With r2SCAN shifted to the HSE06 gap, we obtain for Li₂Ag₂MgF₆ (C2/m, #12) an onset of direct absorption at 1 per μm of 4.86 eV, a calculated onset above band gap of 0.72 eV, an onset of direct absorption at 10 per μm of 6.55 eV, a direct absorption at 589 nm of 0.00 per μm and an efficiency of an ideal solar cell 0.5 μm thick by direct absorption of 0.0 %.

Calculations on CuMg₂WO₆ (P1, #1) with r2SCAN shifted to the HSE06 gap yield an onset of direct absorption at 1 per μm of 3.12 eV, a calculated onset above band gap of 0.03 eV, an onset of direct absorption at 10 per μm of 3.58 eV, a direct absorption at 589 nm of 0.00 per μm and an efficiency of an ideal solar cell 0.5 μm thick by direct absorption of 3.2 %.

With r2SCAN shifted to the HSE06 gap, we obtain for Ce₂ThO₆ (Immm, #71) an onset of direct absorption at 1 per μm of 3.61 eV, a calculated onset above band gap of 0.15 eV, an onset of direct absorption at 10 per μm of 3.75 eV, a direct absorption at 589 nm of 0.00 per μm and an efficiency of an ideal solar cell 0.5 μm thick by direct absorption of 0.8 %.

With r2SCAN shifted to the HSE06 gap, we obtain for K₂W₃O₉(TeO₃) (P2₁/c, #14) an onset of direct absorption at 1 per μm of 3.96 eV, a calculated onset above band gap of 0.14 eV, an onset of direct absorption at 10 per μm of 4.73 eV, a direct absorption at 589 nm of 0.00 per μm and an efficiency of an ideal solar cell 0.5 μm thick by direct absorption of 0.0 %.

Calculations on RbAl₃P₆O₂₀ (C222₁, #20) with r2SCAN shifted to the HSE06 gap yield an onset of direct absorption at 1 per μm of 8.69 eV, a calculated onset above band gap of 1.14 eV, an onset of direct absorption at 10 per μm of 9.60 eV, a direct absorption at 589 nm of 0.00 per μm and an efficiency of an ideal solar cell 0.5 μm thick by direct absorption of 0.0 %.

Calculations on Rb2CaCuF6 (P4/mmm) with r2SCAN shifted to the HSE06 gap yield an onset of direct absorption at 1 per μm of 4.19 eV, a calculated onset above band gap of 0.03 eV, an onset of direct absorption at 10 per μm of 6.19 eV, a direct absorption at 589 nm of 0.00 per μm and an efficiency of an ideal solar cell 0.5 μm thick by direct absorption of 0.0 %.

With r2SCAN+rVV10 shifted to the HSE06 gap, we obtain for LiUO₂(PO₄)·4H₂O (P4/n, #85) an onset of direct absorption at 1 per μm of 5.08 eV, a calculated onset above band gap of 0.22 eV, an onset of direct absorption at 10 per μm of 5.25 eV, a direct absorption at 589 nm of 0.00 per μm and an efficiency of an ideal solar cell 0.5 μm thick by direct absorption of 0.0 %.

Calculations on MgAl₂SiN₄ (I-42m, #121) with r2SCAN shifted to the HSE06 gap yield an onset of direct absorption at 1 per μm of 5.37 eV, a calculated onset above band gap of 0.89 eV, an onset of direct absorption at 10 per μm of 5.86 eV, a direct absorption at 589 nm of 0.00 per μm and an efficiency of an ideal solar cell 0.5 μm thick by direct absorption of 0.0 %.